When Al1 La3 O9 Ti2 (space group P4/mmm, No. 123) ((100) in-plane biaxial strain of -1%) is calculated with GGA-PBEsol, the density of states within about 0.4 eV of the Fermi energy is 0.307 states/eV per atom, the strain energy Es is 3.005 meV per atom and the half-trace of the in-plane stress tensor (compression negative) is -4.191 GPa.

When Al4 Cu1 Mg1 O8 (space group F4̄3m, No. 216) (under uniaxial strain of +2% in the [001] direction) is calculated with GGA-PBEsol, the density of states within about 0.4 eV of the Fermi energy is 0.236 states/eV per atom, the spin polarization P close to the Fermi level is -76.83 %, the largest on-site spin moment is 0.608 Bohr magnetons, the strain energy Es is 1.246 meV per atom and the applied uniaxial stress (σ > 0 for tension) is 2.483 GPa.

When Au10 Cd1 Sn1 (space group C2, No. 5) is calculated with GGA-PBEsol, the density of states within about 0.4 eV of the Fermi energy is 0.294 states/eV per atom.

When dimanganese silicate (space group Fd3̄m, No. 227) is calculated with LDA (remark: not the ground state; doubtful), the density of states within about 0.4 eV of the Fermi energy is 0.345 states/eV per atom and the spin polarization P close to the Fermi level is 48.08 %.